Simulation summary

Crystal  Symmetry  System  observed  Method  Result
NiAs-type molybdenum mononitride  P6₃/mmc  [0001] axis strained uniaxially by +0.5%  unstrained MoN (hexagonal): density 9.18 g/cm³ (theoretical (full) density)  DFT-PBEsol  lattice parameter along the a axis 2.892 Å; length of lattice vector c 5.462 Å; mass density 9.227 g/cm³; mean nearest-neighbour (NN) spacing 2.157 Å; min. N–1NN distance 2.157 Å; longest N bond length in the first coordination shell 2.157 Å
CdPbSSe  R3m  [0001] axis strained uniaxially by -1%  -  DFT-PBEsol  lattice parameter along the a axis 4.086 Å; length of lattice vector c 19.73 Å; mass density 7.517 g/cm³; mean nearest-neighbour (NN) spacing 2.811 Å; min. Se–1NN distance 2.831 Å; longest Se bond length in the first coordination shell 3.005 Å
Cd₅MgS₃Se₃  P3m1  -0.5% (0001) biaxial strain  -  DFT-PBE  lattice parameter along the a axis 4.249 Å; length of lattice vector c 20.93 Å; mass density 4.666 g/cm³; mean nearest-neighbour (NN) spacing 2.570 Å; min. S–1NN distance 2.464 Å; longest S bond length in the first coordination shell 2.586 Å
Hf3ZrSe5Te3  Pm  -4.5% biaxial strain in the (001) plane  -  PBE+D3(BJ)  lattice parameter along the a axis 6.232 Å; lattice parameter b 3.619 Å; length of lattice vector c 12.90 Å; mass density 8.015 g/cm³; mean nearest-neighbour (NN) spacing 2.685 Å; min. Hf–1NN distance 2.611 Å